Simulation summary

Formula & Method & D$_{calc}$ [g/cm^3] & ΔE vs. competing phases [meV atom⁻¹] & E$_{coh}$ per atom [eV per atom] & Density of states at the Fermi level [per eV per atom] \\
\hline
CsCl-type YRh & DFT (r2SCAN) & 7.99 & -81 & 5.65 & 0.44 \\